Computed values

CrNbSe4 (space group P2/m) was studied in r2SCAN+rVV10, where its ⟨V_Bader⟩(Cr) equals 10.3 Å3, its ⟨V_Bader⟩(Nb) equals 13.0 Å3 and its ⟨V_Bader⟩(Se) equals 27.7 Å3.
BaB2S4 (space group P21/c) was studied in DFT (r2SCAN), where its heat of formation equals -1.14 eV per atom.